Calculated properties

* ordered YRe2Si0.5Ge0.5C in Amm2: r2SCAN+rVV10 (remark: doubtful: it includes the strain energy of another functional's geometry) energy of mixing from YRe2SiC and YRe2GeC in the Cmcm structure -1.127 meV/atom